Computed values

crystal	case	theory	remark	length of the newly formed C-Zn bond in the product [angstrom]
fluorine-passivated wurtzite ZnO(10-10) with 11.9 fluorine atoms per nm²	ligand transfer F* + AlCl(CH3)2 → CH3* + AlFCl(CH3), which hands CH3 to a top Zn atom (originally bonded to 4 F and 1 O), 1.34 nm² cell	r2SCAN+rVV10	the surface is metastable, as it has a lower form	1.95